Formula  Case  Method  Remark  Result
P42/nmc Hf0.5Zr0.5O2 containing 6.25 cation% Y, 3.12 cation% Ce and compensating vacancies on 1.56% of O sites  zero stress, one Zr15Hf14Y2CeO63 special quasirandom structure (SQS)  hybrid DFT (HSE06)  not checked against measurements  computed band-gap energy (counting any defect levels) 4.09 eV
non-crystalline In–Ga–Zn oxide with [In]:[Ga]:[Zn] = 1:1:2  O atom (bonded to 1 In, 1 Ga and 1 Zn at 1.87 to 2.10 Å), undefected host, quenched structure no. 6  HSE06 on r²SCAN geometries  such values missed their lab check; a learned potential made the glass; the sign means little, as η is near 1  C_Q(¹⁷O) -4.60 MHz
antiperovskite AlLa3N  DFT-r2SCAN optimised crystal structure  DFT (r2SCAN)  without dispersion, so weakly bound layers or chains may lie too far apart  average carrier speed at the Fermi level 4.95 ×10⁵ m/s
Cl on O's site in amorphous Ga-Zn oxide (Ga:Zn = 1:5)  at an O site originally bonded to Ga at 1.82 Å, Zn at 1.94 Å, Zn at 2.07 Å, Zn at 2.11 Å, Fermi level at the conduction band minimum, against ½Cl2 and ½O2  DD-PBE0  a learned potential made the glass; not checked against measurements; one site in one model; the ion has left its site, so it's more like an interstitial near a neutral vacancy  energy of formation for charge state -1 1.86 eV
anatase cell of 16 TiO2 units in which beryllium replaces 1 of the titanium atoms and 1 oxygen atom is missing  lowest-energy configuration found, zero stress, space group P1, axes of the ideal anatase cell with a ≤ b  DFT (LDA)  not checked against measurements  lattice parameter a 3.734 angstrom; unit-cell dimension b 3.742 angstrom; unit-cell edge length c 9.506 angstrom; formula-unit volume 33.20 Å3; maximum angular distortion of the unit cell from 90° 0.5 deg
La–Sc co-doped polar o-phase HfO2 (Pca2_1) with La on 3.12% and Sc on 3.12% of cation sites, compensated by vacancies on 1.56% of O sites  zero stress, one Hf30LaScO63 special quasirandom structure (SQS)  DFT (r2SCAN)  not checked against measurements  bulk modulus (Voigt–Reuss–Hill average) 209 GPa; isotropic aggregate shear modulus, (GV + GR)/2 109 GPa
clean ruthenium (0001) surface  reaction AlMe3 → C3H8Al* + H* (by C-H scission; AlMe3 = trimethylaluminium), A = 1.01 nm² per cell  r²SCAN+rVV10  this method missed its lab check on barriers; a lower path may exist  ΔE‡ (from the adsorbed state) 0.58 eV; transition-state energy relative to the separated reactants -1.72 eV
am-Al2O3 with a surface OH concentration of 7.2 per nm²  Si atom (bonded to 2 H and 2 N) of intact adsorbed SiH2(NMe2)2, 0.90 nm⁻² coverage  r²SCAN+rVV10  one small patch, and a learned potential made the glass; the surface is metastable, as it has a lower form  bond length d(Si-H) 1.47 angstrom; shortest Si–N bond 1.71 angstrom; length of the longest silicon–nitrogen bond 1.81 angstrom; vertical distance above the highest heavy atom of the adsorbate-free surface 0.3 angstrom
Si(100)-(2×1) with two H atoms per dimer, one at each end  O atom (in H2O, which has no bond to the surface; bonded to 2 H; donating an H bond to O) of reacted H2O2 (split into O (on Si) and H2O (with no bond to the surface)), 0.85 nm⁻² coverage  r²SCAN ΔSCF on r²SCAN+rVV10 geometries  other products may be lower  O 1s binding energy (referenced to the vacuum level of the adsorbate-free surface, calibrated to one measured line) 537.71 eV
breakup of the free Te(NH2)2⁻ ion into separated Te(NH2) and NH2⁻ fragments  -  ωB97M-V//ωB97X-D3(BJ)  not checked against measurements  fragmentation energy at 0 K 1.78 eV
the reaction Al(N(CH3)2)Cl* → AlCl* + N(CH3)2* on Al/Rh-terminated RhAl(110)  -  r²SCAN+rVV10//rev-vdW-DF2  the same calculation in rev-vdW-DF2 missed its lab check  activation energy from the adsorbed reactant 0.65 eV
interstitial O near the a-HfO2/a-SiO2 interface  0.3 Å deep in the amorphous HfO2 measured from interface #2, number of bonds: 2 to O for charge +2 e, 1 to Hf and 1 to Si for charge -2 e  hybrid DFT (HSE06)  one site in one model; its depth differs with its charge  spin-only total magnetic moment of the supercell, charge state -2 0.00 Bohr magnetons; minimum bond length at the O atom (O–Si bond), charge state -2 1.605 angstrom; q_IAO(O), charge state -2 -0.84 e